First-principles data

Calculations on tetragonal Al4Co2RhIr (P4/mmm) with MACE-MPA-0 (machine-learned potential) yield a Debye temperature ΘD from the average sound velocity of 508.8 K.
Calculations on rhombohedral H3OBr (R3m) with CAM-B3LYP yield a computed largest eigenvalue gap in the neighborhood of the Fermi level of 8.468 eV and a computed energy gap between occupied and unoccupied states of 8.468 eV.